Pt3TeSSe4, sheet, +0.8% uniaxial strain along a shortest lattice vector / HSE06@PBE (remark: doubtful) / EA: 4.4 eV
LiBiBr4, atomically thin sheet, +1% biaxial strain in its plane / PBE / EA: 4.6 eV